alpha-AlF3 (space group R-3c), Ag on Al's site; HSE (remark: this charge state isn't settled); nearest-neighbor Ag-F distance (charge state +2): 1.87 Å; distance of the Ag atom from the lattice site, charge +2: 0.00 Å; nearest-neighbor Ag-F distance (charge state +1): 1.89 Å; distance of the Ag atom from the lattice site, charge +1: 0.00 Å; nearest-neighbor Ag-F distance (charge state 0): 2.00 Å; distance of the Ag atom from the lattice site, charge 0: 0.00 Å